Computed values

- tetragonal titanium vanadium carbide (Ti$_{2}$VC$_{3}$) [I4/mmm, #139], (100)-oriented surface, 7.5 Å thick: hybrid DFT (HSE06) DOS near E$_{F}$ (about ±0.2 eV) 0.240 states/eV per atom